Within vdW-DF3-opt2, a (010) film of Sc3In2Se6 (about 12 Å thick (on the ordered crystal's own axes), with Bi for the outermost In) is found to have a work function of 4.46 eV. Within optB88-vdW, a (001) film of Ta3GeSi5 (about 13 Å thick ({0001} on the underlying hexagonal axes)) is found to have a work function of 4.43 eV.